Simulation summary

trigonal Mg6Co2Ag (P-3m1)
functional: DFT (LDA)
net magnetization: 0.08 μB per atom

epsilon-Co (P4132), under biaxial strain of -2.4% in the (001) plane
functional: hybrid DFT (HSE06)
net magnetization: 1.89 μB per atom
measured: unstrained Co (hcp, P63/mmc): saturation moment per atom 1.715 μB (0 K)

tetragonal Cs2FeF5 (P4/mmm), in the unit cell of Rb2FeF5
functional: LDA+U
net magnetization: 0.00 μB per atom

tetragonal GdCoGe3 (I4mm), in the unit cell of LaCoGe3
functional: HISS
net magnetization: 1.39 μB per atom